Computed values

crystal; symmetry; system; method; remark; result
NiSnSb(110) surface; No. 31; 8.7 Å thick film; MACE-MPA-0 (machine-learned potential); -; γ_surf 0.57 J/m^2
BeZn2Te3; -; (100) film, about 8 Å thick ({110} on the underlying cubic axes); TASK; -; CBM depth below vacuum 2.40 eV
Mg3HgZn2Te6; No. 156; neutral zinc monovacancy (site 2 of 2), vs. pure elements, 36 atoms/cell; PET-OMat-S (machine-learned potential); -; formation enthalpy 2.34 eV
TaNi2P2(11-20) surface; No. 164; 14.6 Å thick film; HSE06 hybrid DFT; -; work function Φ 4.84 eV
Pd2AgSb(110) surface; No. 225; 11.4 Å thick film; r2SCAN meta-GGA; -; density of electronic states g(E) within roughly 0.2 eV on either side of the Fermi level 0.496 states/eV per atom
CaLaS2(110) surface; No. 123; 17.2 Å thick film; optB88-vdW; -; density of electronic states g(E) within roughly 0.2 eV on either side of the Fermi level 0.280 states/eV per atom
Ni5Ge; -; (100) slab, roughly 11 Å in thickness, outermost Ni sites occupied by Co; DFT-LDA; -; magnetization M 0.47 Bohr magnetons per atom
Hf5SnSb2(101) surface; No. 140; 7.5 Å thick film; HSE06 hybrid DFT; doubtful: it includes the strain energy of another functional's geometry; γ_surf 1.37 J/m^2